Simulation summary

Within r²SCAN+rVV10, the cesium silver neptunium telluride Cs<sub>2</sub>Ag<sub>2</sub>NpTe<sub>4</sub> (space group C2/m) is found to have a ΔH<sub>f</sub> of -0.97 eV atom⁻¹.
Within HSE06, Mg2WO5 (space group Cmcm) is found to have a calculated bandgap energy of 3.90 eV.
Within r²SCAN+U+rVV10, cesium thallium tungsten bromide (CsTl2WBr8) (space group P2/m, no. 10) is found to have an average Bader charge of Cs of 0.85 e, an average Bader charge of Tl of 0.75 e, an average Bader charge of W of 1.84 e and an average Bader charge of Br of -0.52 e.
Within r2SCAN, Ti<sub>2</sub>Sn intermetallic (space group Pnma) is found to have a density of states at the Fermi level with spin-orbit coupling of 0.55 per eV per atom.
Within r²SCAN+U+rVV10, the cesium cobalt chloride Cs<sub>3</sub>CoCl<sub>7</sub> (space group P2<sub>1</sub>/c) is found to have a site-resolved magnetic moment (Co) of 1.55 Bohr magnetons.
the scandium zirconium selenide Sc<sub>6</sub>ZrSe<sub>8</sub> (space group Fm-3m) was studied in HSE06, where its calculated bandgap energy equals 0.00 eV.
Within r2SCAN, the thallium strontium niobium oxide TlSr<sub>2</sub>Nb<sub>3</sub>O<sub>10</sub> (space group P4/mmm) is found to have a ΔH<sub>f</sub> of -2.92 eV atom⁻¹.
Within r2SCAN, the potassium scandium uranium sulfide K<sub>2</sub>ScUS<sub>4</sub> (space group P2/m) is found to have a magnitude of the U spin magnetic moment with spin-orbit coupling of 2.29 Bohr magnetons and a spin contribution to the total magnetic moment with SOC of 2.88 μB per formula unit.
Within r2SCAN, LiPbBiF8 (space group I-4) is found to have an electric field gradient V<sub>zz</sub> at Li of 0.10 ×10²¹ V/m², an asymmetry parameter of the electric field gradient at Li of 0.00, a size of the Li NMR quadrupolar coupling C<sub>Q</sub> of 0.097 MHz, a highest nuclear quadrupole resonance frequency of lithium of 0.048 MHz, an electric field gradient V<sub>zz</sub> at Pb of 9.91 ×10²¹ V/m² and an asymmetry parameter of the electric field gradient at Pb of 0.00.
Within r2SCAN, NaAg(CO3)2 (space group R-3) is found to have a site-resolved magnetic moment (Ag) of 0.72 Bohr magnetons and a site-resolved magnetic moment (O) of 0.15 Bohr magnetons.
the lanthanum aluminum antimonide La<sub>2</sub>AlSb<sub>4</sub> (space group P-4m2) was studied in r²SCAN+rVV10, where its La 5d orbital occupancy per atom equals 2.2, its band center ε_5d − E<sub>F</sub> of occupied La states equals -2.92 eV, its La 4f orbital occupancy per atom equals 0.2, its band center ε_4f − E<sub>F</sub> of occupied La states equals -1.88 eV, its Al 3p orbital occupancy per atom equals 2.0 and its Sb 5s orbital occupancy per atom equals 1.5.
the manganese oxide Mn<sub>5</sub>O<sub>8</sub> (space group R-3m) was studied in HSE06, where its calculated smallest valence-to-conduction band separation at the same k-point equals 1.92 eV.
C<sub>20</sub>H<sub>14</sub>O<sub>4</sub> (space group P-1) was studied in r²SCAN with spin–orbit coupling, where its hole-band spin splitting equals 0.00 meV, its valence-band spin-splitting coefficient α equals 0.00 eV Å, its spin-orbit-induced spin splitting in the conduction band equals 0.00 meV and its spin-splitting coefficient α<sub>CB</sub> equals 0.00 eV Å.
Mn2FeIrP2 (space group Pmc21) was studied in r2SCAN, where its magnetic moment per atom equals 0.00 Bohr magnetons per atom.
Within r²SCAN+rVV10, MgV<sub>2</sub>O<sub>2</sub>F<sub>8</sub> (space group C2/m) is found to have an effective hole mass for density of states calculations of 18 mₑ, an effective density of states at the valence band edge at room temperature of 1.9e+21 cm⁻³ and a VB1–VB2 splitting of 0.00 eV.
Er3CuSnS7 (space group P63) was studied in r2SCAN, where its DOS effective mass m<sub>d</sub>* of the conduction band equals 1.2 mₑ, its N<sub>C</sub> (300 K) equals 3.5e+19 cm⁻³, its ΔE to next CB equals 0.36 eV, its m<sub>h</sub> equals 1.3 mₑ, its effective hole mass for density of states calculations equals 1.9 mₑ and its effective density of states at the valence band edge at room temperature equals 6.6e+19 cm⁻³.
Within r2SCAN, MnIr7 (space group Fm-3m) (remark: metallic, and in good metals electrons carry most of the heat) is found to have a B/G ratio of 1.61, a longitudinal wave velocity of 5.44 km/s, a transverse sound velocity of 3.17 km/s, an average speed of sound of 3.51 km/s, a Debye temperature T<sub>D</sub> of 433 K and a minimum lattice contribution to the thermal conductivity of 1.1 W/mK.
NiPd<sub>4</sub>Cu<sub>4</sub> intermetallic (space group I4/mmm) was studied in r2SCAN, where its average volume per atom equals 13.0 A^3/atom.
Within HSE06, the thallium lanthanum iodide TlLaI (space group P-3m1) is found to have a calculated smallest valence-to-conduction band separation at the same k-point of 1.20 eV, a calculated fundamental gap including spin–orbit effects of 0.39 eV and a calculated spin-orbit-corrected direct band-gap energy of 0.77 eV.
Sc<sub>5</sub>Ir<sub>2</sub> intermetallic (space group C2/c) was studied in r2SCAN, where its Im ε<sub>inter</sub> at ħω = 3 eV equals 13 and its Im ε<sub>inter</sub> at ħω = 5 eV equals 9.4.
Within r2SCAN, Ti2TaGe6 (space group C222) is found to have an intraband plasma frequency of 4.28 eV, a √⟨v_F²⟩ of 6.08 ×10⁵ m/s, a bulk resistivity × electron mean free path of 17.3 ×10⁻¹⁶ Ω m², a smallest intraband plasma frequency of 4.08 eV, a maximum plasma frequency of 4.39 eV and a ρλ product along the best axis of 16.2 ×10⁻¹⁶ Ω m².
Within r2SCAN, Pd<sub>2</sub>GeSi (space group P2<sub>1</sub>/m) is found to have a modulus of rigidity (G) of 58.5 GPa, a Young's modulus E of 155 GPa, a Poisson ratio of 0.32, a crystal density of 8.42 g/cc, an incompressibility K of 146 GPa and a universal anisotropy of 1.2.
Within r2SCAN, CrNi<sub>9</sub>In<sub>2</sub> intermetallic (space group P4/mmm) is found to have an average volume per atom of 12.0 A^3/atom.
Within r²SCAN+U, Ba3Cr2O6 (space group R-3c) is found to have a CBM effective mass of 3.50 mₑ.
As measured, LaScO3 (Pnma) has a density of 5.786 g/cm³ (perovskite, from unit-cell volume). Within r2SCAN, orthorhombic lanthanum scandate is found to have a modulus of rigidity (G) of 86.3 GPa, a Young's modulus E of 221 GPa, a Poisson ratio of 0.28, a crystal density of 5.78 g/cc, an incompressibility K of 167 GPa and a universal anisotropy of 0.05.
Within r²SCAN+rVV10, Ag<sub>2</sub>CdGeTe<sub>2</sub>Se<sub>2</sub> (space group Fmm2) is found to have a reflectivity (450 nm) of 30 %, a reflectivity (550 nm) of 26 %, a reflectivity (633 nm) of 28 % and a reflectivity (650 nm) of 28 %.
Within r²SCAN+rVV10, the barium silver tin selenide BaAg<sub>2</sub>SnSe<sub>4</sub> (space group Ama2) is found to have a VB1–VB2 splitting of 0.38 eV.
HfZr<sub>3</sub>W<sub>8</sub> intermetallic (space group R3m) was studied in r2SCAN, where its density of states at the Fermi level with spin-orbit coupling equals 0.42 per eV per atom and its cohesive energy with SOC equals 7.10 eV atom⁻¹.
Sr2CrN3 (space group P-1) was studied in r2SCAN, where its B/G ratio equals 1.99, its longitudinal wave velocity equals 5.83 km/s, its transverse sound velocity equals 3.20 km/s, its average speed of sound equals 3.57 km/s, its Debye temperature T<sub>D</sub> equals 425 K and its minimum lattice contribution to the thermal conductivity equals 1.1 W/mK.
PtAu<sub>2</sub>Zn<sub>7</sub> intermetallic (space group P3m1) was studied in r2SCAN, where its optical dielectric constant (real part, 633 nm) equals -21 and its absorptive part ε<sub>2</sub> of the complex permittivity for 633 nm light equals 8.0.
NaMnInBr4 (space group P21/m) was studied in r²SCAN+U+rVV10, where its average volume per atom equals 30.8 A^3/atom.
the chromium vanadium sulfide CrV<sub>2</sub>S<sub>6</sub> (space group P2/c) was studied in HSE06, where its calculated bandgap energy equals 0.62 eV.